formula & symmetry & case & functional & lowest optical phonon frequency at Γ (imaginary shown as negative) [cm⁻¹] \\
\hline
Re$_{3}$Fe$_{3}$Pt$_{2}$ & Amm2 & - & PET-OMat-S (machine-learned potential) & 90.34 \\
ordered Ga$_{0.5}$Al$_{0.5}$P & R3m & - & DFT-PBEsol & 89.83 \\
SnSi3C4 & Amm2 & -0.8% uniaxial strain along [100] & SevenNet-l3i5 (machine-learned potential) & 150.1 \\
Ga5InAs6 & P3m1 & - & PET-OMat-S (machine-learned potential) & 32.80 \\
MgCo2Sn2S2 & C2/m & - & PET-OMat-S (machine-learned potential) & -48.00 \\
InGaAlSb$_{3}$ & P3m1 & - & MACE-MPA-0+D3(BJ) (machine-learned potential) & 34.69 \\
BaZrTe$_{3}$ & P6$_{3}$/mmc & - & PET-MAD-S 1.6 (machine-learned potential) & -45.95 \\
InGaN2 & P3m1 & at 4 GPa & DFT-PBE & 103.5 \\
Sn3STe2 & P-3m1 & +2% uniaxial strain along [0001], other dimensions held & SevenNet-0 (machine-learned potential) & -65.83 \\
IrCuAl$_{4}$ & Cmmm & - & PET-OMat-S (machine-learned potential) & -147.0 \\
Sr$_{2}$PbZrO$_{6}$ & Fm$\bar{3}$m & - & DFT-PBEsol & -188.3 \\
ordered Si$_{0.5}$Ge$_{0.5}$ & R$\bar{3}$m & -1% uniaxial strain along [11-20] & Tersoff (force field) & 125.7 \\